First-principles data

Calculations on a surface Au atom (bonded to 9 Au, and to Mo of the adsorbate; level with the adsorbate-free surface's top heavy atom; one of 2 alike) beside the adsorbed product of the step MoO2Cl2 → MoO2Cl* + Cl* on pristine gold (111) substrate (coverage 0.86 per nm²) with PBEsol ΔSCF on r²SCAN+rVV10 geometries (remark: its lab check passed, but had no case like this; the real surface's full reconstruction is left out; the product may have lower forms) yield an Au 4f7/2 core-level binding energy relative to EF (calibrated against one experimental peak) of 83.72 eV and a XPS chemical shift of Au 4f7/2 from the substrate component of -0.23 eV.